Crystal; Space group; System; Method; Remark; Result
La8Te; P-62m, hexagonal; [11-20], [1-100] shear strain component = +4.5%; DFT-PBE; -; density of states within about 0.2 eV of the Fermi energy 1.486 states/eV per atom
CuIr; P-6m2, hexagonal; -; DFT (r2SCAN); -; "density of states within about 0.2 eV of the Fermi energy 1.166 states/eV per atom; average Fermi velocity 3.036 10⁵ m/s"
CuAl2; P4/mmm, tetragonal; -; DFT (r2SCAN); -; density of states within about 0.2 eV of the Fermi energy 0.263 states/eV per atom
TlZnScC2; P-4m2, tetragonal; pressure: 5 GPa; DFT-PBE; doubtful; density of states within about 0.2 eV of the Fermi energy 0.163 states/eV per atom
HgLa2; P63/mmc, hexagonal; constrained to the La2In lattice; LAK; -; density of states within about 0.2 eV of the Fermi energy 1.234 states/eV per atom
ZrTi3N4; C2/m; -; WC; -; density of states within about 0.2 eV of the Fermi energy 0.404 states/eV per atom
B2 ScRu; Pm-3m; at 12 GPa; TPSS; -; "density of states within about 0.2 eV of the Fermi energy 0.759 states/eV per atom; average Fermi velocity 5.983 10⁵ m/s"
rutile VO2; P42/mnm; -; DFT (r2SCAN); doubtful; density of states within about 0.2 eV of the Fermi energy 0.439 states/eV per atom
beta-Zr; Im-3m, cubic; -; DFT (r2SCAN); -; density of states within about 0.2 eV of the Fermi energy 1.606 states/eV per atom
1T-GeSe2; P-3m1, trigonal; constrained to the SnSe2 lattice; DFT (r2SCAN); doubtful; density of states within about 0.2 eV of the Fermi energy 0.178 states/eV per atom
VTi; P-6m2, hexagonal; -; DFT-PBE; -; "density of states within about 0.2 eV of the Fermi energy 1.816 states/eV per atom; average Fermi velocity 2.386 10⁵ m/s"
AgO; P42/mmc; +1.5% biaxial strain in the (001) plane; DFT-PBEsol; -; "density of states within about 0.2 eV of the Fermi energy 0.425 states/eV per atom; average Fermi velocity 3.727 10⁵ m/s; strain-induced change in total energy 1.891 meV/atom; average in-plane stress (tensile positive) 1.649 GPa"
VTeClBr; Imm2; -; rSCAN; -; "density of states within about 0.2 eV of the Fermi energy 0.472 states/eV per atom; average Fermi velocity 2.898 10⁵ m/s; spin polarisation near the Fermi level 87.82 %; maximum atom-resolved spin moment 2.012 Bohr magnetons"
Sn2InCu3Ag2; Pm, monoclinic; pressure: 3 GPa; WC; -; density of states within about 0.2 eV of the Fermi energy 0.337 states/eV per atom
Ru3Ta; Pm-3m, cubic; [110] axis strained uniaxially by +0.5%; vdW-DF-C09; -; "density of states within about 0.2 eV of the Fermi energy 1.098 states/eV per atom; average Fermi velocity 4.913 10⁵ m/s"
InSb; Fm-3m, cubic; constrained to the InAs lattice; r²SCAN+SOC; -; "density of states within about 0.2 eV of the Fermi energy 0.446 states/eV per atom; average Fermi velocity 10.76 10⁵ m/s"
SnCrO3; R3, rhombohedral; -; DFT-PBEsol; not the ground state; "density of states within about 0.2 eV of the Fermi energy 0.471 states/eV per atom; maximum atom-resolved spin moment 2.339 Bohr magnetons"
Pd2GeSi; P4/mmm; on the lattice of Ni2GeSi; AM05; doubtful: it relaxed to a cell whose proportions differ from the given one's by over 8%; "density of states within about 0.2 eV of the Fermi energy 0.280 states/eV per atom; average Fermi velocity 8.912 10⁵ m/s"
NbTaN; Cm, monoclinic; biaxially strained by +4.5% in the (001) plane, cell otherwise fixed; DFT-PBE; -; density of states within about 0.2 eV of the Fermi energy 0.399 states/eV per atom
RhTbSi3; I4mm, tetragonal; +1.5% equibiaxial strain in (001); DFT-PBEsol; -; "density of states within about 0.2 eV of the Fermi energy 2.180 states/eV per atom; spin polarisation near the Fermi level -85.86 %; maximum atom-resolved spin moment 5.831 Bohr magnetons"
ordered NiGe0.25Si0.75; Pm, monoclinic; -; DFT (LDA); -; density of states within about 0.2 eV of the Fermi energy 0.298 states/eV per atom
Ta2N; P-3m1; -; DFT-PBEsol; -; "density of states within about 0.2 eV of the Fermi energy 0.368 states/eV per atom; average Fermi velocity 6.741 10⁵ m/s"
ordered Mg0.5Cd0.5; P3m1, trigonal; +3% equibiaxial strain in (0001); PBE+SOC; doubtful: the k-mesh, or the interpolation on it, may be too coarse; density of states within about 0.2 eV of the Fermi energy 0.408 states/eV per atom
Ti2InC; P63/mmc; -; DFT (LDA); -; density of states within about 0.2 eV of the Fermi energy 0.300 states/eV per atom